Calculated properties

Calculations on the (113) surface of Mn3Fe4Pd [Fmmm] with r²SCAN yield a specific surface energy of 1.96 J/m2.
With r²SCAN, we obtain for a Ga1 Mn6 Nb6 Si4 Zn1(21̄1̄1) slab [P3] a specific surface energy of 2.36 J/m2.
With r²SCAN, we obtain for a F24 Hg6 In1 Na1 O4 Si4(001) slab [C2] (remark: may be polar) a specific surface energy of 0.46 J/m2.
With r²SCAN+rVV10, we obtain for a chalcopyrite AgInS₂(110) slab a specific surface energy of 0.56 J/m2.
With r²SCAN+rVV10, we obtain for a Bi1 Li1 Se2(0001) slab [R3̄m] a specific surface energy of 0.41 J/m2.
With r²SCAN, we obtain for a Nb1 Tc2(105) slab [I4/mmm] a specific surface energy of 2.73 J/m2.
Calculations on a S1 Se2 Zr1(001) slab [P2₁/m] with r²SCAN+rVV10 yield a specific surface energy of 0.18 J/m2.
With r²SCAN, we obtain for a Ba1 Ir2 Ni3 O12(101̄2) slab [P3̄] a specific surface energy of 0.95 J/m2.
With r²SCAN, we obtain for a B1 Ni1 V1(001) slab [Pnma] (without spin polarization) a specific surface energy of 3.62 J/m2.
With r²SCAN, we obtain for a H6 La1 Ru1(010) slab [P2/c] a specific surface energy of 0.28 J/m2.
Calculations on a Co1 Ir1(213) slab [I4₁/amd] with r²SCAN yield a specific surface energy of 2.37 J/m2.
With r²SCAN, we obtain for a Li6 Mn2 N2 O1 S1(102) slab [P4mm] a specific surface energy of 0.57 J/m2.
Calculations on a C15 ScFe₂(311) slab with r²SCAN yield a specific surface energy of 1.97 J/m2.
With r²SCAN, we obtain for a Cs1 F6 Fr2 Sc1(331) slab [Fm3̄m] a specific surface energy of 0.31 J/m2.
With r²SCAN, we obtain for the (001) surface of BiTaO4 [Pnna] a specific surface energy of 0.94 J/m2.
Calculations on the (10-12) surface of PI3 [P63] with r²SCAN yield a specific surface energy of 0.04 J/m2.